| Compound | Symmetry | Case | experimental value | Method | Remark | Result |
|---|---|---|---|---|---|---|
| Cs2SrF4 | I4/mmm | +0.5% biaxial strain in the (001) plane | - | DFT (r2SCAN) | - | relative change in the (001) interplanar spacing -0.288 % |
| AlRbC₂O₆ | R3̄ | - | - | DFT-PBEsol | - | bulk modulus B 65 GPa |
| Sc2TeSe | P-6m2 | +4.5% uniaxial strain along [0001] | - | DFT-PBEsol | - | resistivity ρ at 300 K 47.7 uOhm cm |
| MgNiCuZn | F-43m | at 10 GPa | - | hybrid DFT (HSE06) | - | mean atomic volume 12.3 A^3/atom |
| HfNbTi2N4 | I4/mmm | - | - | DFT (r2SCAN) | - | formation energy per atom -1.71 eV per atom |
| chalcopyrite BeGeP₂ | - | - | - | PET-OMat-S (machine-learned potential) | - | formation energy per atom -0.29 eV per atom |
| VNbO₅ | Ama2 | - | - | DFT (r2SCAN) | - | me* 0.82 mₑ |
| Ga₄V₂Zr | I4/mmm | - | - | hybrid DFT (HSE06) | - | near-Fermi-level density of states (DOS, window half-width ≈ 0.2 eV) 0.254 states/eV per atom |
| Al₃Ga₂RuSc₃ | P6̄2m | - | - | PET-OMat-S (machine-learned potential) | - | mean atomic volume 17.8 A^3/atom |
| Ti3N2 | R-3m | on the lattice of Hf3N2 | - | hybrid DFT (HSE06) | without LO-TO splitting | highest optical phonon frequency at Γ 451 cm^-1 |
| SrCaBi2O6 | R3 | - | - | AM05 | - | mean electronic dielectric constant ε∞ 4.922; static refractive index n(0) averaged over directions 2.219; refractive index difference ne − no 0.005 |
| Co2CuIn | P4/mmm | - | - | hybrid DFT (HSE06) | - | theoretical E_gap 0.00 eV |
| ZnHgSSe | Cc | - | - | AK13 | - | orientationally averaged effective hole mass (harmonic average) 0.353 mₑ |
| VWRhPt | Pmmm | - | - | HSEsol | - | mean atomic volume 13.8 A^3/atom |
| ordered Ba₀.₅Sr₀.₅Cl₂ | P4/nmm | superlattice with 2/2 periodicity | - | LDA+SOC | doubtful | orientationally averaged effective hole mass (harmonic average) 1.170 mₑ |
| Al₂Ga₃N₄P | Cm | (010) plane strained biaxially by +2%, remaining dimensions unchanged | - | HISS | - | theoretical E_gap 1.59 eV |
| VBiO₄ | C2 | - | VBiO4 (phase not stated): refractive index = 2.45 (at 670 nm, mean index) | hybrid DFT (HSE06) | - | strong optical absorption onset E_onset at 10 μm⁻¹ 4.787 eV; reflectance (589 nm) 11.91 %; RI at 589 nm 2.054; 589 nm extinction coefficient 0.000; RI at 193 nm 2.194; 193 nm extinction coefficient 1.064 |
| Ba₄PBiO | I4mm | [100]–[001] shear strain: +0.75% | - | SevenNet-l3i5+D3(BJ) (machine-learned potential) | - | wavenumber of the lowest-lying optical phonon at the Brillouin zone centre (negative if imaginary) 30.57 cm^-1 |
| Pt₃Sc₂Mg₂ | R3̄m | - | - | DFT (r2SCAN) | - | near-Fermi-level density of states (DOS, window half-width ≈ 0.2 eV) 0.523 states/eV per atom |
| MoNb₃Si₂Ge₂ | Pmm2 | - | - | hybrid DFT (HSE06) | - | theoretical E_gap 0.00 eV |
| MoAs₂ | P6̄m2 | fixed CrAs₂ cell | - | DFT (r2SCAN) | - | mean nearest-neighbor separation 2.340 Å; average distance from the Mo site to its 6 nearest neighbors 2.447 Å |
| PS₂ | C2/m | - | - | r2SCAN+D3(BJ) | - | density 2.583 g/cm³; mean nearest-neighbor separation 2.091 Å; length of lattice vector a 13.93 Å; cell parameter along the b axis 3.539 Å; lattice parameter c 11.15 Å; interaxial angle β in the conventional cell 117.2 deg |
| SrPH | R3m | - | - | DFT (r2SCAN) | - | me* 0.40 mₑ |
| InCuSiS₄ | I4̄ | under biaxial strain of +0.5% in the (001) plane | - | r2SCAN+D4 | - | strain energy 0.147 meV atom⁻¹; average in-plane stress (tensile positive) 0.218 GPa |